Simulation summary

| compound | space group | case | method | result |
|---|---|---|---|---|
| CaS4Zn3 | P3m1, trigonal | - | DFT-r2SCAN | volumetric mass density 3.63 g/cm³; energy above the convex hull of competing phases 106 meV atom⁻¹; atomisation energy per atom 3.53 eV per atom |
| TaRu27Si26 | Pm-3m | - | DFT-r2SCAN | volumetric mass density 8.95 g/cm³; energy above the convex hull of competing phases 19 meV atom⁻¹; atomisation energy per atom 6.18 eV per atom; density of states at the Fermi energy 0.12 per eV per atom |
| AgBiHgSnSr2 | P3m1, trigonal | - | r²SCAN+rVV10 | volumetric mass density 7.81 g/cm³; energy above the convex hull of competing phases 5 meV atom⁻¹; atomisation energy per atom 2.99 eV per atom; density of states at the Fermi energy 0.03 per eV per atom |
| TmMnC | P42/mmc | - | DFT-r2SCAN | volumetric mass density 8.29 g/cm³; energy above the convex hull of competing phases -3 meV atom⁻¹; density of states at the Fermi energy 0.25 per eV per atom |
| Au2Ti | I4/mmm, tetragonal | treated as non-magnetic | DFT-r2SCAN | volumetric mass density 14.55 g/cm³; atomisation energy per atom 4.31 eV per atom; density of states at the Fermi energy 0.708 per eV per atom |
| O5PtY2 | C2/c, monoclinic | - | DFT-r2SCAN | volumetric mass density 6.35 g/cm³; energy above the convex hull of competing phases 165 meV atom⁻¹; atomisation energy per atom 6.11 eV per atom |
| AgNa2O4Si | P4/nmm, tetragonal | - | DFT-r2SCAN | volumetric mass density 3.57 g/cm³; energy above the convex hull of competing phases 133 meV atom⁻¹; atomisation energy per atom 4.45 eV per atom |
| O5RhTiY | Cmc21, orthorhombic | - | DFT-r2SCAN | volumetric mass density 5.11 g/cm³; energy above the convex hull of competing phases 151 meV atom⁻¹; atomisation energy per atom 6.20 eV per atom |
| HfO5Ti2 | Cmcm, orthorhombic | - | r²SCAN+U | volumetric mass density 5.76 g/cm³; energy above the convex hull of competing phases 26 meV atom⁻¹ |
| GaCrMoTe4 | R3m | - | DFT-r2SCAN | volumetric mass density 6.68 g/cm³; energy above the convex hull of competing phases 76 meV atom⁻¹; atomisation energy per atom 3.33 eV per atom |
| SrCaGe2O6 | Pmc21 | - | DFT-r2SCAN | volumetric mass density 5.70 g/cm³; atomisation energy per atom 5.28 eV per atom |
| SrBi2Se4 | P21/m | no spin | DFT-r2SCAN | volumetric mass density 6.15 g/cm³; atomisation energy per atom 3.33 eV per atom |
| Bi2Cs3In | Ibam, orthorhombic | - | r²SCAN+rVV10 | volumetric mass density 5.35 g/cm³; energy above the convex hull of competing phases 16 meV atom⁻¹; atomisation energy per atom 2.22 eV per atom |
| VCu | Pbcm | - | DFT-r2SCAN | volumetric mass density 7.56 g/cm³; energy above the convex hull of competing phases 8 meV atom⁻¹; atomisation energy per atom 4.28 eV per atom; density of states at the Fermi energy 0.58 per eV per atom |
| GeMo2O7 | P21, monoclinic | - | r²SCAN+rVV10 | volumetric mass density 5.84 g/cm³; energy above the convex hull of competing phases 33 meV atom⁻¹; atomisation energy per atom 5.63 eV per atom; density of states at the Fermi energy 0.11 per eV per atom |
| Al5N4 | P3m1, trigonal | - | DFT-r2SCAN | volumetric mass density 3.15 g/cm³; energy above the convex hull of competing phases 30 meV atom⁻¹; atomisation energy per atom 5.54 eV per atom |
| AsB5N4 | P1, triclinic | - | r²SCAN+rVV10 | volumetric mass density 3.14 g/cm³; energy above the convex hull of competing phases 76 meV atom⁻¹; atomisation energy per atom 6.45 eV per atom; density of states at the Fermi energy 0.01 per eV per atom |
| Mn2Pd | C2/m, monoclinic | - | DFT-r2SCAN | volumetric mass density 8.14 g/cm³; energy above the convex hull of competing phases 31 meV atom⁻¹; atomisation energy per atom 3.85 eV per atom; density of states at the Fermi energy 0.47 per eV per atom |
| AlBaNiSi2 | R3m, rhombohedral | - | DFT-r2SCAN | volumetric mass density 4.56 g/cm³; energy above the convex hull of competing phases 83 meV atom⁻¹; atomisation energy per atom 4.39 eV per atom; density of states at the Fermi energy 0.39 per eV per atom |
| SiSe | P-1 | - | r²SCAN+rVV10 | volumetric mass density 3.59 g/cm³ |
| CO6SnZn2 | C2/m, monoclinic | - | r²SCAN+rVV10 | volumetric mass density 5.37 g/cm³; energy above the convex hull of competing phases 104 meV atom⁻¹; atomisation energy per atom 4.79 eV per atom |
| As3Au3CuNb | C2/m, monoclinic | - | r²SCAN+rVV10 | volumetric mass density 11.63 g/cm³; energy above the convex hull of competing phases 83 meV atom⁻¹; atomisation energy per atom 4.12 eV per atom; density of states at the Fermi energy 0.26 per eV per atom |
| GaHf2O4 | Cm, monoclinic | - | DFT-r2SCAN | volumetric mass density 8.15 g/cm³; energy above the convex hull of competing phases 321 meV atom⁻¹; atomisation energy per atom 6.78 eV per atom; density of states at the Fermi energy 0.06 per eV per atom |
| CrO5P | P4/n, tetragonal | - | r²SCAN+U | volumetric mass density 3.35 g/cm³; energy above the convex hull of competing phases 27 meV atom⁻¹ |